Simulation summary

| Formula | Space group | Functional | Volume magnetization μ0M [T] |
|---|---|---|---|
| CuNi2F6 | C2/m | r²SCAN+U | 0.19 |